First-principles data

When TaMo4Se10 [P1] is calculated with rVV10, the DOS within ~0.4 eV of EF is 0.384 states/eV per atom.
We ran DFT (r2SCAN) on silver replacing titanium in hexagonal TiS (titanium sulfide) [P6₃/mmc, No. 194] (1 out of 18) and found that its DOS within ~0.4 eV of EF is 0.659 states/eV per atom.
When beryllium replacing silicon in C54 TiSi₂ [Fddd, No. 70] (1 out of 24) is calculated with DFT (r2SCAN), the DOS within ~0.4 eV of EF is 0.388 states/eV per atom.
When a neutral Mg-on-Sc antisite in MgSc2Al9 [P4/mmm] (48-atom cell) is calculated with hybrid DFT (HSE06), the DOS within ~0.4 eV of EF is 0.309 states/eV per atom.
When phosphorus replacing selenium (site 4 of 4) in trigonal Pt₅SSe₄Te₅ [P3m1, No. 156] (1 out of 12) is calculated with optB88-vdW, the DOS within ~0.4 eV of EF is 0.360 states/eV per atom.
We ran rev-vdW-DF2 on N substituting for C in MgHf2C [R-3m] (1 in 13) and found that its DOS within ~0.4 eV of EF is 0.425 states/eV per atom.
We ran DFT (PBEsol) on tetragonal BaPdSnSi₂ (barium palladium tin silicide) [I4mm, No. 107] and found that its DOS within ~0.4 eV of EF is 0.340 states/eV per atom.
We ran DFT (PBEsol) on nickel replacing platinum in tetragonal Pt-Cu-Al compound Pt₂CuAl₃ [P-4m2, No. 115] (1 out of 8) and found that its DOS within ~0.4 eV of EF is 0.399 states/eV per atom.